Li4SeSO8 (P-1) | PBEsol | electron effective mass: 1.11 electron masses
SnZnSe2 (R3m) | PBE+D3(BJ) (remark: doubtful) | electron effective mass: 0.16 electron masses
BaSr₂Sc₂S₆ (I4mm, no. 107) | PBEsol | electron effective mass: 1.00 electron masses
Ge₄SeS₃ (R3m, no. 160) | GLLB-SC | electron effective mass: 0.32 electron masses
BaSnF₄ (P4/nmm, no. 129), two-dimensional crystal, 1 layer | PBE+D3(BJ) (remark: doubtful) | electron effective mass: 0.77 electron masses
ScInN₂ (P4/mmm, no. 123) | PBE | electron effective mass: 0.12 electron masses
alpha-Hg2MoO4 (C2/c) | LDA | electron effective mass: 0.60 electron masses
Sc6Al3InN10 (Pm) | PBE (remark: doubtful) | electron effective mass: 0.43 electron masses